| compound | space group | functional | result |
|---|---|---|---|
| IrCo3Ti4 | R-3m | r²SCAN | elastic constant C11 306 GPa; elastic constant C12 122 GPa; elastic constant C13 118 GPa; elastic constant C33 302 GPa; elastic constant C44 88.2 GPa; elastic constant C14 -4.1 GPa |
| BaPdInSn2 | I4mm | r²SCAN | elastic constant C11 97.1 GPa; elastic constant C12 29.9 GPa; elastic constant C13 45.5 GPa; elastic constant C33 93.3 GPa; elastic constant C44 26.8 GPa; elastic constant C66 25.4 GPa |
| Pt8SrP2 | C2/m | r²SCAN | elastic constant C44 71.7 GPa; elastic constant C55 70.9 GPa; elastic constant C66 52.3 GPa; elastic constant C15 1.4 GPa; elastic constant C25 -10.2 GPa; elastic constant C35 23.2 GPa |
| In3NiMgLa | Pmma | r²SCAN | elastic constant C44 50.3 GPa; elastic constant C55 40.7 GPa; elastic constant C66 62.9 GPa |